Simulation summary

When ScZrRuRh (F-43m) is calculated with r2SCAN+rVV10, the volume is 16.8 Å^3/atom.